Q: What does r2SCAN ΔSCF on r2SCAN+rVV10 geometries give for a C atom (in C4O4W; bonded to O and W; one of 4 alike) of the adsorbed product of the step W(CO)5* → W(CO)4* + CO* (earlier: W(CO)6 dissociates at its bond to CO) on adsorbate-free Ir (111) facet (0.98 nm⁻² coverage) (remark: its lab check passed, but had no case like this; the product may have lower forms)?
A: The binding energy E$_{b}$ of the carbon 1s level with respect to the Fermi energy after calibration to one experimental line is 285.39 eV.

Q: What does a collision-limit estimate on r2SCAN-D4//PBE0-D3(BJ) give for the gas-phase reaction Fe(mmp)2 → Fe(mmp) + mmp (mmp: 1-methoxy-2-methyl-2-propoxo) (remark: not checked against measurements)?
A: The common logarithm of an upper bound on the high-pressure-limit rate constant in s⁻¹ at 200 °C is -26.2, the common logarithm of an upper bound on the high-pressure-limit rate constant in s⁻¹ at 300 °C is -18.0 and the common logarithm of an upper bound on the high-pressure-limit rate constant in s⁻¹ at 400 °C is -12.2.

Task: estimate the r2SCAN result for cubic RuAl (ruthenium monoaluminide) (space group #221) (biaxial tension, ε$_{xx}$ = ε$_{yy}$, σ$_{zz}$ = 0, z ⊥ (111)) (remark: not checked against measurements; run without spin, though a magnetic state lies lower at the highest stress; approximate; only a few wavevectors were tested).
Answer: ideal strength (true stress, limited by phonon instability) 27.8 GPa and biaxial engineering strain at first instability 8.6 %

Task: estimate the CCSD(T)//PBE0-D3(BJ) result for the gas-phase reaction Sn(OEt)4 → Sn(OEt)3 + OEt (remark: not checked against measurements).
Answer: reaction enthalpy for bond cleavage at 298 K 329.7 kJ mol⁻¹

Q: What does r2SCAN+rVV10 give for the reaction WCl5 → WCl5* (in which the surface's Si-N bond parts) on amorphous Si$_{3}$N$_{4}$ surface with 4.3 NH$_{2}$ nm⁻² and 4.3 NH nm⁻² (simulation cell cross-section 1.16 nm²) (remark: not checked against measurements; its edge-sharing tetrahedra may be unusually reactive; one patch of a glass that a learned potential made; the slab has a lower form)?
A: The ΔE$_{rxn}$ (separated reactants → adsorbed products) is -1.63 eV.

Q: What does rev-vdW-DF2 give for SiCl$_{3}$(ads) → SiCl$_{2}$(ads) + Cl(ads) on hexagonal MoSi$_{2}$(10$\bar{1}$1) (Si termination) (remark: the saddle is mainly another motion than the bond's breaking)?
A: The Cl–Si distance in the transition state, breaking bond is 2.10 Å, the magnitude of the TS imaginary frequency with the slab atoms held fixed is 49 cm^-1, the net charge on the adsorbate at the saddle point (Bader partitioning) is -0.27 e and the ΔE$_{ZPE}$‡ for the forward reaction is -0.01 eV.

Task: estimate the PBEsol on HSE06 geometries result for a $\mathrm{V_{O}}$ center in monoclinic ordered Hf$_{0.5}$Zr$_{0.5}$O$_{2}$ (space group #7) (polar orthorhombic phase, Hf and Zr in alternate (001) planes, charge -1, spin 1/2, on the O site with 2 Hf and 2 Zr at a mean 2.19 Å, about C1 symmetry, nucleus: Zr with 6 O at 2.10 to 2.26 Å, 3.33 Å from the atom with the most spin) (remark: not checked against measurements).
Answer: e²qQ/h (⁹¹Zr) -35.5 MHz

Q: What does B2GP-PLYP-D3(BJ)//ωB97X-D3(BJ) give for the gas-phase electron-impact dissociative ionization MoSF$_{2}$ + e⁻ → F⁺ + MoSF + 2e⁻ (remark: not checked against measurements; spin-contaminated)?
A: The thermodynamic threshold (T = 0 K) is 22.66 eV.